With r²SCAN+rVV10, we obtain for NbSTe (Cm) (remark: doubtful: the average over energy may be far from the value at the Fermi level itself, and can even change the other way) a DOS near E$_F$ (about ±0.4 eV) of 0.629 states/eV per atom. With TPSS, we obtain for Mn$_2$B (dimanganese boride) (Fddd) (+1.5% isotropic strain within the (100) plane) a DOS near E$_F$ (about ±0.4 eV) of 1.039 states/eV per atom. Calculations on NaLiBa2Nb4O12 (I4/mmm) with TASK yield a DOS near E$_F$ (about ±0.4 eV) of 0.177 states/eV per atom. With DFT-LDA, we obtain for Hg$_8$S$_3$Se$_4$Te (P4/mmm) (remark: doubtful) a DOS near E$_F$ (about ±0.4 eV) of 0.411 states/eV per atom. Calculations on Fe2V2O7 (C2/c) with r2SCAN meta-GGA yield a DOS near E$_F$ (about ±0.4 eV) of 0.375 states/eV per atom, a DOS spin polarization near E$_F$ of -99.86 % and a largest atomic spin magnetic moment of 3.641 μ_B. Calculations on Hf4NbFe5 (P4/mmm) (no spin) with LDA (VWN) yield a DOS near E$_F$ (about ±0.4 eV) of 0.828 states/eV per atom. Calculations on the niobium vanadium nitride NbVN$_2$ (Fdd2) with DFT (PBEsol) yield a DOS near E$_F$ (about ±0.4 eV) of 0.219 states/eV per atom and an energy relative to the Imm2 ordering of 7.219 meV atom⁻¹. With HSE06 hybrid DFT, we obtain for the Mg-Zr-Pt compound MgZr$_2$Pt$_9$ (P4/mmm) (+2% isotropic strain within the (110) plane) a DOS near E$_F$ (about ±0.4 eV) of 0.446 states/eV per atom, a strain-induced change in total energy of 15.67 meV atom⁻¹ and a direction-averaged in-plane stress σ$_{ip}$ (positive for tension) of 7.682 GPa. With rMS-RPBEl, we obtain for Mo$_3$ZrS$_6$Te$_2$ (P3m1) a DOS near E$_F$ (about ±0.4 eV) of 0.206 states/eV per atom. Calculations on the Fe-Pd-Cu compound FePd$_8$Cu$_2$ (C2/m) (+1% isotropic strain within the (001) plane) with DFT (PBEsol) yield a DOS near E$_F$ (about ±0.4 eV) of 1.014 states/eV per atom, a DOS spin polarization near E$_F$ of -17.39 %, a largest atomic spin magnetic moment of 3.360 μ_B, a strain-induced change in total energy of 2.493 meV atom⁻¹ and a direction-averaged in-plane stress σ$_{ip}$ (positive for tension) of 2.765 GPa. Calculations on Zr$_8$C$_4$O (P$\bar{4}$m2) (+0.5% isotropic strain within the (001) plane) with DFT (PBEsol) yield a DOS near E$_F$ (about ±0.4 eV) of 0.549 states/eV per atom, a strain-induced change in total energy of 0.865 meV atom⁻¹ and a direction-averaged in-plane stress σ$_{ip}$ (positive for tension) of 1.991 GPa. With GFN1-xTB (tight binding), we obtain for Mo$_3$NbSSe$_7$ (P3m1) (+1.6% (0001) biaxial strain, out-of-plane dimension fixed) a DOS near E$_F$ (about ±0.4 eV) of 0.302 states/eV per atom. Calculations on the Sr-Ca-Pt-Al compound SrCaPt$_6$Al$_4$ (P6/mmm) with HSE06 hybrid DFT (remark: doubtful) yield a DOS near E$_F$ (about ±0.4 eV) of 0.209 states/eV per atom. Calculations on the Au-Al compound Au$_5$Al$_2$ (C2/c) with r2SCAN meta-GGA yield a DOS near E$_F$ (about ±0.4 eV) of 0.261 states/eV per atom. With DFT (PBEsol), we obtain for the titanium niobium aluminum carbide TiNb$_2$AlC$_2$ (P6$_3$/mmc) (under +2.25% shear between [1$\bar{1}$00] and [0001]) a DOS near E$_F$ (about ±0.4 eV) of 0.302 states/eV per atom, a strain-induced change in total energy of 3.226 meV atom⁻¹ and a shear stress of 3.577 GPa. Calculations on the Ru-Cu-Pt-Al compound Ru$_4$CuPt$_3$Al$_8$ (I4/mmm) with DFT (PBEsol) yield a DOS near E$_F$ (about ±0.4 eV) of 0.279 states/eV per atom. With HSE06 hybrid DFT, we obtain for the La-Ru compound LaRu$_{12}$ (I4/mmm) a DOS near E$_F$ (about ±0.4 eV) of 0.924 states/eV per atom. Calculations on Co$_2$SrGeP (Fmm2) (ordered I4mm structure) with N12 yield a DOS near E$_F$ (about ±0.4 eV) of 0.658 states/eV per atom. Calculations on Sr2Ta3O8 (C2/m) with DFT (PBEsol) (remark: doubtful: a missing or small moment may come from starting with too little spin, or none) yield a DOS near E$_F$ (about ±0.4 eV) of 0.346 states/eV per atom. Calculations on Sc3CrHf3N8 (R-3m) with r2SCAN meta-GGA yield a DOS near E$_F$ (about ±0.4 eV) of 0.229 states/eV per atom, a DOS spin polarization near E$_F$ of 69.30 % and a largest atomic spin magnetic moment of 2.241 μ_B. With r2SCAN meta-GGA, we obtain for Ba3NbFe2S9 (P-3m1) (at 2 GPa) a DOS near E$_F$ (about ±0.4 eV) of 0.417 states/eV per atom, a DOS spin polarization near E$_F$ of -26.71 % and a largest atomic spin magnetic moment of 3.415 μ_B. With DFT-LDA, we obtain for Nb2WSi3C6 (P3m1) (+6.75% shear strain between [11-20] and [0001]) (remark: doubtful: the average over energy may be far from the value at the Fermi level itself, and can even change the other way) a DOS near E$_F$ (about ±0.4 eV) of 0.381 states/eV per atom. Calculations on ReB$_2$ (rhenium diboride) (P6$_3$/mmc) with SCAN yield a DOS near E$_F$ (about ±0.4 eV) of 0.351 states/eV per atom. Calculations on C$_{18}$H$_{12}$AuS$_{12}$ (P$\bar{1}$) with SOGGA yield a DOS near E$_F$ (about ±0.4 eV) of 0.126 states/eV per atom. With DFT-LDA, we obtain for Zr2SnTiTe8 (C2/m) (+3% biaxial strain in the (001) plane) a DOS near E$_F$ (about ±0.4 eV) of 0.494 states/eV per atom. Calculations on Nb2TaVGe4Sb4 (I4mm) with DFT (PBEsol) yield a DOS near E$_F$ (about ±0.4 eV) of 0.315 states/eV per atom. Calculations on the zinc germanide Zn$_3$Ge (Pmmn) (in the unit cell of Cu$_3$Ge) with vdW-DF yield a DOS near E$_F$ (about ±0.4 eV) of 0.267 states/eV per atom. Calculations on SnHf$_3$S$_5$Te$_3$ (P3m1) with optB88-vdW yield a DOS near E$_F$ (about ±0.4 eV) of 0.307 states/eV per atom. With r²SCAN+rVV10, we obtain for Pt2Al (Pmma) (+3% biaxial strain in the (001) plane) a DOS near E$_F$ (about ±0.4 eV) of 0.267 states/eV per atom. Calculations on the silver copper oxide AgCu$_2$O$_4$ (P$\bar{1}$) (P$\bar{1}$ ordering, 50% unlike pairs) with DFT (PBEsol) yield a DOS near E$_F$ (about ±0.4 eV) of 0.422 states/eV per atom and an E$_{rel}$ (reference: P$\bar{1}$ ordering, 67% unlike pairs) of 28.13 meV atom⁻¹. With WC, we obtain for the Cr-Au-In compound CrAu$_6$In (P4/mmm) (non-spin-polarized) a DOS near E$_F$ (about ±0.4 eV) of 1.117 states/eV per atom. With DFT-LDA, we obtain for WTiO4 (I41md) (+2.4% biaxial strain in the (001) plane) (remark: doubtful: the average over energy may be far from the value at the Fermi level itself, and can even change the other way) a DOS near E$_F$ (about ±0.4 eV) of 0.495 states/eV per atom.